Computed values

Task: estimate the LDA result for Sc2Ge2Te5 (P-3m1).
Answer: elastic constant C13 21.79 GPa, elastic constant C33 61.80 GPa and elastic constant C44 19.98 GPa

Q: What does optB88-vdW give for rhombohedral Zn7S4Se3 (R3m, #160)?
A: The elastic constant C13 is 40.91 GPa, the elastic constant C33 is 121.8 GPa, the elastic constant C44 is 25.86 GPa, the Hill-averaged Poisson ratio is 0.314, the aggregate compressional wave velocity V_P is 4.806 km s⁻¹ and the speed of sound (shear waves, polycrystal) is 2.504 km s⁻¹.

Task: estimate the PBE result for Cd2HgZnS4 (P3m1).
Answer: elastic constant C13 38.75 GPa, elastic constant C33 100.6 GPa, elastic constant C44 16.19 GPa, Hill-averaged Poisson ratio 0.349, aggregate compressional wave velocity V_P 3.924 km s⁻¹ and speed of sound (shear waves, polycrystal) 1.890 km s⁻¹

Task: estimate the GFN1-xTB (tight binding) result for trigonal B3NP2 (P3m1, #156).
Answer: elastic constant C13 88.45 GPa, elastic constant C33 542.1 GPa, elastic constant C44 127.5 GPa, Hill-averaged Poisson ratio 0.229, empirical Vickers hardness estimate 21.41 GPa and aggregate compressional wave velocity V_P 11.60 km s⁻¹

Q: What does r2SCAN give for trigonal SnGeSi4 (P3m1, #156)?
A: The elastic constant C13 is 34.27 GPa, the elastic constant C33 is 173.1 GPa, the elastic constant C44 is 49.33 GPa, the Hill-averaged Poisson ratio is 0.215, the empirical Vickers hardness estimate is 8.349 GPa and the aggregate compressional wave velocity V_P is 6.430 km s⁻¹.

Q: What does PBE give for Al2SbAs (P-4m2)?
A: The elastic constant C13 is 41.35 GPa, the elastic constant C33 is 88.14 GPa, the elastic constant C44 is 42.09 GPa, the Hill-averaged Poisson ratio is 0.255, the empirical Vickers hardness estimate is 5.041 GPa and the aggregate compressional wave velocity V_P is 5.110 km s⁻¹.

Q: What does PBEsol give for rhombohedral MgB2ZrO6 (R-3, #148)?
A: The elastic constant C13 is 85.01 GPa, the elastic constant C33 is 187.9 GPa, the elastic constant C44 is 67.41 GPa, the Hill-averaged Poisson ratio is 0.273, the aggregate compressional wave velocity V_P is 7.944 km s⁻¹ and the speed of sound (shear waves, polycrystal) is 4.438 km s⁻¹.

Q: What does r2SCAN give for TiNbC2 (P4/mmm)?
A: The elastic constant C13 is 119.5 GPa, the elastic constant C33 is 644.0 GPa, the elastic constant C44 is 201.2 GPa, the Hill-averaged Poisson ratio is 0.198, the aggregate compressional wave velocity V_P is 9.556 km s⁻¹ and the speed of sound (shear waves, polycrystal) is 5.862 km s⁻¹.

Q: What does PBE give for gamma-TiAl (P4/mmm, #123)?
A: The elastic constant C13 is 85.06 GPa, the elastic constant C33 is 171.0 GPa, the elastic constant C44 is 112.3 GPa, the Hill-averaged Poisson ratio is 0.249, the aggregate compressional wave velocity V_P is 7.358 km s⁻¹ and the speed of sound (shear waves, polycrystal) is 4.254 km s⁻¹.
As measured, TiAl (γ, P4/mmm) has a Poisson's ratio of 0.238.

Task: estimate the PBE+D3 result for tetragonal lithium silver indium telluride (LiAgIn2Te4) (I-4, #82).
Answer: elastic constant C13 30.52 GPa, elastic constant C33 47.22 GPa and elastic constant C44 18.08 GPa

Task: estimate the PBEsol result for trigonal ordered AlAs0.75Sb0.25 (P3m1, #156).
Answer: elastic constant C13 33.61 GPa, elastic constant C33 136.6 GPa, elastic constant C44 27.70 GPa, Hill-averaged Poisson ratio 0.277, empirical Vickers hardness estimate 5.227 GPa and aggregate compressional wave velocity V_P 5.391 km s⁻¹

Q: What does LDA give for tetragonal ordered Hf0.5Ti0.5N (P4/mmm, #123)?
A: The elastic constant C13 is 125.6 GPa, the elastic constant C33 is 684.5 GPa, the elastic constant C44 is 146.2 GPa, the Hill-averaged Poisson ratio is 0.244, the aggregate compressional wave velocity V_P is 7.381 km s⁻¹ and the speed of sound (shear waves, polycrystal) is 4.296 km s⁻¹.

Q: What does PBE give for rhombohedral Li2TaSbO6 (R-3, #148)?
A: The elastic constant C13 is 102.4 GPa, the elastic constant C33 is 264.3 GPa, the elastic constant C44 is 118.8 GPa, the Hill-averaged Poisson ratio is 0.220, the aggregate compressional wave velocity V_P is 6.687 km s⁻¹ and the speed of sound (shear waves, polycrystal) is 4.008 km s⁻¹.

Task: estimate the PBEsol result for tetragonal lithium palladium hydride (Li2PdH4) (I4/mmm, #139).
Answer: elastic constant C13 8.21 GPa, elastic constant C33 69.16 GPa, elastic constant C44 5.00 GPa and Hill-averaged Poisson ratio 0.317

Task: estimate the PBEsol result for trigonal GaAl2B3N6 (P3m1, #156).
Answer: elastic constant C13 110.4 GPa, elastic constant C33 664.2 GPa, elastic constant C44 114.0 GPa, Hill-averaged Poisson ratio 0.266, empirical Vickers hardness estimate 21.09 GPa and aggregate compressional wave velocity V_P 10.46 km s⁻¹

Task: estimate the PBE result for rhombohedral ZnGeCl6 (R-3, #148).
Answer: elastic constant C13 20.75 GPa, elastic constant C33 70.74 GPa, elastic constant C44 14.77 GPa, Hill-averaged Poisson ratio 0.279, aggregate compressional wave velocity V_P 3.786 km s⁻¹ and speed of sound (shear waves, polycrystal) 2.097 km s⁻¹